{"compound": "Cu₂PtFe (110)", "space_group": "P4mm", "system": "5.7 Å thick film", "method": "r2SCAN", "remark": "doubtful: it includes the strain energy of another functional's geometry", "E_surf [J/m2]": 1.94}